Calculations on the (001) Nb₄ZnSi surface (space group P4/mcc) with r2SCAN meta-GGA yield a surface energy of 2.52 J/m². Calculations on the (100) NiIrP surface (space group F4̄3m) (nonmagnetic calculation) with r2SCAN meta-GGA yield a surface energy of 1.69 J/m². With r2SCAN meta-GGA, we obtain for the (110) surface of Y12Ni6Zn (space group Im-3) a surface energy of 1.10 J/m². With r2SCAN meta-GGA, we obtain for the (012) perovskite CaMnO₃ surface (space group Pnma) a surface energy of 1.58 J/m². Calculations on the (21̄1̄2) SrGeTeO₆ surface (space group P312) with r2SCAN meta-GGA yield a surface energy of 1.03 J/m². Calculations on the (112̄3) Li₃ScIn₄ surface (space group R3̄m) with r2SCAN meta-GGA yield a surface energy of 0.82 J/m². With r2SCAN meta-GGA, we obtain for the (120) surface of Zn4BeS5 (space group I-4) a surface energy of 0.56 J/m². With r²SCAN+U, we obtain for the (011̄) SrZnMn(PO₄)₂ surface (space group P1̄) a surface energy of 0.48 J/m². Calculations on the (011) Ag₂CdSiTeSe₃ surface (space group P1) with r2SCAN meta-GGA yield a surface energy of 0.27 J/m². Calculations on the (010) Ti₂TaSn surface (space group Cmcm) with r2SCAN meta-GGA yield a surface energy of 1.83 J/m². With r²SCAN+rVV10, we obtain for the (110) surface of NaLaNb4O12 (space group I4/mmm) (remark: may be polar) a surface energy of 1.25 J/m². Calculations on the (110) AgAlTe₂ surface (space group I4̄2d) with r2SCAN meta-GGA yield a surface energy of 0.32 J/m². With r2SCAN meta-GGA, we obtain for the (100) facet of cochromite (CoCr₂O₄) a surface energy of 1.75 J/m². With r2SCAN meta-GGA, we obtain for the (10-1) surface of Y6PtS5 (space group C2/m) a surface energy of 0.81 J/m². With r²SCAN+rVV10, we obtain for the (110) RhPt₃Bi₈ surface (space group P2/m) a surface energy of 0.84 J/m². Calculations on the (111) surface of TiV4W (space group F-43m) with r2SCAN meta-GGA yield a surface energy of 2.70 J/m². Calculations on the (310) AgSn₄Se₅ surface (space group I4/m) with r²SCAN+rVV10 yield a surface energy of 0.40 J/m². Calculations on the (101̄0) Mn₃Co₃Ga₂ surface (space group R3m) with r2SCAN meta-GGA yield a surface energy of 2.25 J/m². With r²SCAN+rVV10, we obtain for the (210) B3 CaTe surface (remark: perhaps lowered by a distortion) a surface energy of 0.53 J/m². With r2SCAN meta-GGA, we obtain for the (101) D022-TiGa₃ surface a surface energy of 1.39 J/m². Calculations on the (111̄) alpha-Bi₂O₃ surface (space group P2₁/c) with r2SCAN meta-GGA yield a surface energy of 0.35 J/m². Calculations on the (116) ScNiIrSi₃ surface (space group I4/mmm) (nonmagnetic calculation) with r2SCAN meta-GGA yield a surface energy of 1.58 J/m². With r2SCAN meta-GGA, we obtain for the (013) surface of Th3OsTe2 (space group Pnma) a surface energy of 0.79 J/m². Calculations on the (112̄0) CaZnTeS surface (space group R3m) with r2SCAN meta-GGA yield a surface energy of 0.43 J/m².